Computed values

When Y2SiTe [I4_1/amd] is calculated with r²SCAN, the bulk modulus K is 64 GPa. We ran r²SCAN on CaTi3Bi4 [Fmmm] and found that its net spin moment is 0.00 μ_B/atom. When YZr3N4 [C2/m] is calculated with r2SCAN, Reuss's bound at 300 K, the r2SCAN-calculated K_Reuss at room temperature is 228.1 GPa. When RbInH2 [Cmcm] is calculated with HSE, the theoretical min. direct gap is 1.57 eV. We ran r²SCAN on BaAl2Si2 (20-21) [P-3m1] and found that its surface formation energy is 0.66 J m⁻². We ran r²SCAN on Sc3AsS [Pnma] and found that its volumetric mass density is 4.19 g/cm^3, its energy above the convex hull of competing phases is 31 meV/atom, its cohesive energy (E_coh) is 5.06 eV/atom and its DOS at the Fermi level is 0.62 per eV per atom. We ran r²SCAN on Ca10AlTi8NbSi10O50 [P-1] and found that its ΔH_f is -3.30 eV/atom. When substitutional vanadium on the scandium site in cubic Sc2O3 is calculated with the study of a defect in HSE06 (with r2SCAN's lattice and size correction), the donor ionisation energy E_C − E_D calculated with HSE06 is 3.21 eV, the HSE06 defect acceptor level above the VBM is 4.47 eV and the min(E_T − E_V, E_C − E_T) for the deepest defect level in HSE06 is 2.50 eV. We ran r²SCAN on ZrNi2Rh [Cmcm] and found that its maximum local magnetic moment is 0.37 Bohr magnetons, its magnetic polarization J is 0.15 T, its abs(P(E_F)) is 73 % and its magnetic energy difference ΔE = E_other − E_FM (lowest-energy other order) is 12 meV per magnetic atom. When antiperovskite La3AlN [Pm-3m] is calculated with anisotropic Eliashberg theory in r2SCAN, the T_c (anisotropic Eliashberg, r2SCAN) is 0.2 K. When FeSb3C8N8H20F24 [P1] is calculated with r2SCAN+rVV10 (remark: the magnetic order is undecided), the maximum local magnetic moment is 2.30 Bohr magnetons, the magnetic polarization J is 0.05 T and the magnetic energy difference ΔE = E_other − E_FM (lowest-energy other order) is 0.0 meV per magnetic atom. When CuSbAs2 (1 0 1) [I-42d] is calculated with r2SCAN+rVV10, the surface formation energy is 0.61 J m⁻². When Mg4ZnO5 [C2/m] is calculated with HSE, the N_v*K* (electrons, HSE06) is 1, the m_e* (HSE06, lightest direction) is 0.35 m0, the effective mass m* of electrons along the axis of largest mass from the HSE06 hybrid functional is 0.36 m0, the assured electron Fermi-surface complexity factor N_v*K* at the HSE06 level is 1, the assured conduction-band density of states effective mass at the HSE06 level is 0.35 m0 and the smallest vertical energy difference, up to 5 eV, between the electron band and the next band near the conduction band edge in HSE06 is 4.22 eV. We ran r²SCAN on Ra2Ru2O7 [R-3m] and found that its volume per atom is 14.6 Å³/atom. When Mo2NiAs (1 1 0) [C2/m] is calculated with r²SCAN, the oxygen adsorption energy calculated with the r²SCAN functional is -1.14 eV, the nitrogen adsorption energy calculated with the r²SCAN functional is -1.12 eV and the r²SCAN adsorption energy difference ΔE_N* − ΔE_O* is 0.015 eV. When Gd2BeSi3 [Fmmm] is calculated with r²SCAN, the volumetric mass density is 6.16 g/cm^3, the energy above the convex hull of competing phases is -8 meV/atom, the cohesive energy (E_coh) is 5.01 eV/atom and the DOS at the Fermi level is 0.22 per eV per atom. When the (100) surface of MoRu4Al3 [P4/mmm] is calculated with the study of adsorption in HSE06+D4 (starting from r2SCAN's structures), the ΔE_H* (HSE06+D4) is -1.00 eV, the ΔE_ads(CO) at the HSE06-D4 level is -2.54 eV and the difference in adsorption energies (H minus CO) at the HSE06-D4 level is 1.53 eV. When AlN (1 1 0) [F-43m] is calculated with HSE06, as a correction to r2SCAN+rVV10, the HSE06 ionization potential is 6.88 eV and the electron affinity (EA) from the HSE06 hybrid functional is 2.32 eV. Measurements on AlN (P63mc) find an ionisation energy of 9.5 eV (air-exposed epitaxial film, unchanged after sputter and anneal, synchrotron ARUPS). Measurements on AlN (phase not stated) find an electron affinity of 1.9 eV (clean surface, approximate). When La4Mg3In [Im-3m] is calculated with r²SCAN, the shear modulus μ is 22 GPa and the elastic modulus is 55 GPa. When Y6Co2In [Immm] is calculated with GGA-PBEsol, the shear modulus μ is 32 GPa and the elastic modulus is 83 GPa. When Mg36MoIr17 [P4/mmm] is calculated with r²SCAN, the maximum local magnetic moment is 2.04 Bohr magnetons, the magnetic polarization J is 0.00 T, the abs(P(E_F)) is 0.00 % and the magnetic energy difference ΔE = E_other − E_FM (lowest-energy other order) is -10 meV per magnetic atom. We ran r²SCAN on LuScO3 [P6_3cm] and found that its volume per atom is 12.9 Å³/atom. When Sc3HgN (3 1 0) [Pm-3m] is calculated with r2SCAN+rVV10, the surface formation energy is 2.07 J m⁻². When LiPd2Cu5 [Pbam] is calculated with r²SCAN, the net spin moment is 0.00 μ_B/atom. We ran r²SCAN on DyZnSn [P6_3/mmc] and found that its bulk modulus K is 72 GPa. When RaAg (0001) [P6_3/mmc] is calculated with r2SCAN+rVV10, the E_vac − E_F is 2.49 eV. We ran r2SCAN+rVV10 on Zr3AlC2 MAX phase [P6_3/mmc] and found that its volume per atom is 15.9 Å³/atom. We ran r2SCAN+rVV10 on LaZrRh [I4/mmm] and found that its volume per atom is 24.2 Å³/atom. We ran r²SCAN on Ta18PdGe11 [C2] and found that its bulk modulus K is 209 GPa. When the (102) surface of HfZrO4 [P-4m2] is calculated with r²SCAN, the surface formation energy is 1.31 J m⁻². When ScNb2B6 (11-21) [P6/mmm] is calculated with RPA, on RPBE's structures, the adsorption energy of CO in the random phase approximation is -0.93 eV. We ran r2SCAN+U on NaNdMnWO6 [P21] and found that its shear modulus μ is 58.2 GPa and its elastic modulus is 152 GPa.